Simulation summary

Formula & Symmetry & Theory & ε(0) \\
\hline
rhombohedral Ag$_3$MoO$_3$F$_3$ & R3 & r2SCAN & 14.8 \\